First-principles data

1. ZrWCoSi2 (space group I-4m2), +1.5% biaxial strain in the (001) plane: r2SCAN meta-GGA DOS within ~0.2 eV of E_F 0.622 states/eV per atom, spin polarization around the Fermi energy -18.94 %, max. atomic spin moment m_s 1.433 Bohr magnetons
2. CdSe (space group Fm-3m), +1.5% uniaxial strain along [001]: WC DOS within ~0.2 eV of E_F 0.322 states/eV per atom, Fermi-surface average of v_F 4.056 10⁵ m/s
3. rhombohedral CuGeSe₂ (space group No. 166): r2SCAN meta-GGA DOS within ~0.2 eV of E_F 0.538 states/eV per atom
4. hexagonal Al₃Pd₂U (space group No. 191): DFT (PBEsol) (remark: not the ground state) DOS within ~0.2 eV of E_F 1.429 states/eV per atom, spin polarization around the Fermi energy 70.57 %, G_VRH 70.82 GPa, Hill-averaged Young's modulus 180.5 GPa, elastic constant C11 211.5 GPa, elastic constant C12 89.83 GPa
5. Ti3V2N4 (space group C2/m): r2SCAN meta-GGA DOS within ~0.2 eV of E_F 0.273 states/eV per atom
6. tetragonal ZnTiLa₂As₂O₂ (space group No. 115): HSE06 hybrid DFT DOS within ~0.2 eV of E_F 0.348 states/eV per atom, G_VRH 45.21 GPa, Hill-averaged Young's modulus 114.6 GPa, elastic constant C11 165.3 GPa, elastic constant C12 51.67 GPa, elastic constant C13 50.34 GPa
7. hexagonal Ga₆FeGe₂ (space group No. 189), in the FeAl₆Ge₂ lattice: AM05 DOS within ~0.2 eV of E_F 0.315 states/eV per atom
8. rhombohedral NiSe₂ (nickel diselenide) (space group No. 166), in the NiS₂ lattice: r²SCAN+D3(BJ) (remark: doubtful: it relaxed to a cell whose proportions differ from the given one's by over 8%) DOS within ~0.2 eV of E_F 0.599 states/eV per atom, Fermi-surface average of v_F 4.138 10⁵ m/s
9. trigonal TaW₂S₂Se₂Te₂ (space group No. 156): HLE17 DOS within ~0.2 eV of E_F 0.564 states/eV per atom
10. MnCo2B4 (space group Immm): r²SCAN+rVV10 DOS within ~0.2 eV of E_F 0.388 states/eV per atom, spin polarization around the Fermi energy 13.79 %, max. atomic spin moment m_s 2.120 Bohr magnetons, orbital magnetic moment of the most magnetic element -0.013 Bohr magnetons
11. tetragonal AuHfSiAs (space group No. 129): DFT (PBEsol) DOS within ~0.2 eV of E_F 0.207 states/eV per atom
12. B8 aluminum arsenide, -2% isotropic strain within the (0001) plane: AM05 DOS within ~0.2 eV of E_F 0.231 states/eV per atom, Fermi-surface average of v_F 6.301 10⁵ m/s, mean in-plane stress σ_∥ (positive = tensile) -3.201 GPa
13. Sc2Pd2Pb (space group P4/mbm), +3% biaxial strain in the (110) plane: HSE03 DOS within ~0.2 eV of E_F 0.490 states/eV per atom, mean in-plane stress σ_∥ (positive = tensile) 3.534 GPa
14. rock-salt NbC (space group Fm-3m), +0.8% biaxial strain in the (110) plane: MS-PBEl DOS within ~0.2 eV of E_F 0.356 states/eV per atom, Fermi-surface average of v_F 8.295 10⁵ m/s, ΔE vs. the undeformed cell 2.673 meV atom⁻¹, mean in-plane stress σ_∥ (positive = tensile) 5.023 GPa
15. Sc2PSe (space group Pmmn), +0.75% biaxial strain in the (001) plane: HSE06 hybrid DFT DOS within ~0.2 eV of E_F 0.264 states/eV per atom, ΔE vs. the undeformed cell 1.425 meV atom⁻¹, mean in-plane stress σ_∥ (positive = tensile) 1.515 GPa
16. tetragonal Nb₂Si₃C₅ (space group No. 119): HSE06 hybrid DFT DOS within ~0.2 eV of E_F 0.162 states/eV per atom
17. Al5Sb4As (space group R-3m): DFT-LDA DOS within ~0.2 eV of E_F 0.435 states/eV per atom
18. ordered Sn₀.₅Ge₀.₅Te₂, isolated sheet: DFT-LDA (remark: doubtful) DOS within ~0.2 eV of E_F 0.605 states/eV per atom
19. Au5Ag4Sb (space group P3m1), at 4 GPa: r2SCAN meta-GGA DOS within ~0.2 eV of E_F 0.247 states/eV per atom
20. TaRhCoPt (space group Pmmm), -1% uniaxial strain along [001]: r2SCAN meta-GGA DOS within ~0.2 eV of E_F 0.296 states/eV per atom, Fermi-surface average of v_F 3.929 10⁵ m/s, spin polarization around the Fermi energy -62.91 %, max. atomic spin moment m_s 1.206 Bohr magnetons, ΔE vs. the undeformed cell 1.310 meV atom⁻¹, uniaxial stress (tension positive) -2.919 GPa
21. In5Sn3 (space group P4/mmm): DFT-LDA (remark: doubtful) DOS within ~0.2 eV of E_F 0.418 states/eV per atom
22. tetragonal ordered PtIn₀.₂Al₀.₈ (space group No. 123): HSE06 hybrid DFT DOS within ~0.2 eV of E_F 0.218 states/eV per atom
23. α-tantalum, -0.5% isotropic strain within the (111) plane: DFT-LDA DOS within ~0.2 eV of E_F 1.303 states/eV per atom, Fermi-surface average of v_F 6.257 10⁵ m/s, ΔE vs. the undeformed cell 0.809 meV atom⁻¹, mean in-plane stress σ_∥ (positive = tensile) -1.534 GPa
24. tetragonal NbZrSi₂Sb₂ (space group No. 99): WC DOS within ~0.2 eV of E_F 0.279 states/eV per atom